Calculated properties

When a sheet of In4Br3Cl is calculated with DFT-PBEsol, the ionization energy is 4.7 eV.
We ran DFT-PBEsol on the (111) surface plane of Cs₂GeCl₆ in Fm3̄m (17.7 Å slab) and found that its ionization energy is 6.5 eV.
We ran LAK on a sheet of InS in R3m (4 layers) (remark: doubtful) and found that its ionization energy is 6.2 eV.
When the (112̄0) surface plane of Zn₂CdMgS₄ in P3m1 (9.8 Å slab) is calculated with DFT-HSE06, the ionization energy is 6.9 eV.
When a 2D slab of PtHfS₂Se₂ in Pm (2 monolayers) is calculated with optB88-vdW (remark: doubtful), the ionization energy is 6.0 eV.
When the (100) surface of SnGeSi4 in Imm2 (4.0 Å film, hydrogen-capped) is calculated with DFT-PBE, the ionization energy is 4.8 eV.
We ran HSE06@PBE on a (110)-oriented film of CdTe (approx. thickness 9 Å, Se instead of the outermost Te) and found that its ionization energy is 5.9 eV.
When a 2D slab of Ti₂N₂FBr in Pmm2 (1L) is calculated with LDA+U (remark: doubtful), the ionization energy is 6.3 eV.
We ran DFT-PBE on the (112̄0) surface plane of SnSi₃ in P3m1 (H-terminated 6.1 Å slab) and found that its ionization energy is 5.1 eV.
We ran HSE03 on the (110) surface plane of cubic BSb (3.7 Å slab) and found that its ionization energy is 5.2 eV.
We ran DFT-PBE on the (010) surface plane of AlGaN₂ in Cm (7.9 Å slab) and found that its ionization energy is 5.7 eV.
When the (112̄0) surface plane of AlYO₃ in R3̄c (5.3 Å slab) is calculated with DFT-PBE, the ionization energy is 6.2 eV.
We ran PBEsol+D3(BJ) on a 2D slab of Bi₂Te₃ in R3̄m (1L) and found that its ionization energy is 5.4 eV. Experimentally, Bi2Te3 (R-3m) has an ionisation energy of 5.3 eV (photoemission threshold).
When the (100) surface plane of HfO₂ in P4₂/nmc (5.4 Å slab) is calculated with DFT (LDA), the ionization energy is 5.1 eV.
When a (110)-oriented film of GaSb (approximately 9 Å thick) is calculated with DFT-r2SCAN, the ionization energy is 4.6 eV.
We ran optB88-vdW on a 2D slab of In₂SeS in P6₃mc (3 monolayers) (remark: doubtful) and found that its ionization energy is 6.3 eV.